Computed values

Compound  Space group  Functional  Result
trigonal In₆GaSn₂  P-3m1, #164  r²SCAN  density of states at the Fermi energy including spin-orbit interaction 0.56 per eV per atom
TaPd4Cu3  I4/mmm  r²SCAN  density of states at the Fermi energy including spin-orbit interaction 0.46 per eV per atom
monoclinic Sn₃TeSe₆  P2₁/m, #11  r2SCAN+rVV10  density of states at the Fermi energy including spin-orbit interaction 0.013 per eV per atom
cubic Cu₃Ir₄O₁₂  Im-3, #204  r²SCAN  density of states at the Fermi energy including spin-orbit interaction 0.70 per eV per atom; atomisation energy per atom including spin-orbit effects 4.57 eV atom⁻¹
tetragonal Ca₂Au₂Pb  P4/mbm, #127  r²SCAN  density of states at the Fermi energy including spin-orbit interaction 0.41 per eV per atom
Ba2InGa4Sn3  P-4m2  r²SCAN  density of states at the Fermi energy including spin-orbit interaction 0.28 per eV per atom
BaSrPtAg  F-43m  r²SCAN  density of states at the Fermi energy including spin-orbit interaction 0.56 per eV per atom
monoclinic Pd₈AuGa₂  C2/m, #12  r²SCAN  density of states at the Fermi energy including spin-orbit interaction 0.46 per eV per atom
tetragonal Ta₃Au₂  I4/mmm, #139  r²SCAN  density of states at the Fermi energy including spin-orbit interaction 0.65 per eV per atom
monoclinic Ni₅Pd₂Pt₅  C2/m, #12  r²SCAN  density of states at the Fermi energy including spin-orbit interaction 1.13 per eV per atom
tetragonal Ti₄TaZn₅  P4/mmm, #123  r²SCAN  density of states at the Fermi energy including spin-orbit interaction 0.48 per eV per atom; atomisation energy per atom including spin-orbit effects 3.56 eV atom⁻¹
TlTi2Cl8  P-1  r2SCAN+U+rVV10  density of states at the Fermi energy including spin-orbit interaction 0.83 per eV per atom
monoclinic Mg₂Au₉  C2/m, #12  r²SCAN  density of states at the Fermi energy including spin-orbit interaction 0.26 per eV per atom
Zr3Ir2PtAl3  P-62m  r²SCAN  density of states at the Fermi energy including spin-orbit interaction 0.44 per eV per atom; atomisation energy per atom including spin-orbit effects 6.11 eV atom⁻¹
rhombohedral SrPdPt₂  R-3m, #166  r²SCAN  density of states at the Fermi energy including spin-orbit interaction 0.62 per eV per atom
PdBi2  Fm-3m  r2SCAN+rVV10  density of states at the Fermi energy including spin-orbit interaction 0.36 per eV per atom